First-principles data

We ran PBEsol on BRh₆Zr₂ (space group Fm3̄m) and found that its lowest optical phonon at the zone centre (negative if imaginary) is 123.9 cm⁻¹, its electron-phonon coupling constant λ is 0.295 and its electrons' mean free path at 300 K is 8.726 nm.

We ran WC on Ag₂S₂Sr (space group P3̄m1) and found that its formation energy is -1.0 eV per atom.

When Cd₄Se₃Te (space group Cmmm) is calculated with HSE06, the volume is 24 Å³ per atom.

We ran LDA on HfSnZr (space group P4/nmm) and found that its density of states within about 0.2 eV of the Fermi level is 0.760 states/eV per atom.